When interstitial Ni in monoclinic HfO2 (P21/c) (charge -1, spin 1/2, about C1 symmetry) is calculated with PBEsol on HSE06 geometries (remark: this charge is never the stable one), the total spin population on the Hf atoms is 0.30 electrons, the total spin population on the Ni atoms is 0.43 electrons and the total spin population on the O atoms is 0.27 electrons.
When Mg on Hf's site in HfZrO4 (Pc) (polar orthorhombic phase, Hf and Zr in alternate (001) planes, charge -1, spin 1/2, about C1 symmetry) is calculated with PBEsol on HSE06 geometries, the total spin population on the Hf atoms is -0.01 electrons, the total spin population on the Mg atoms is 0.00 electrons, the total spin population on the O atoms is 1.03 electrons and the total spin population on the Zr atoms is -0.02 electrons.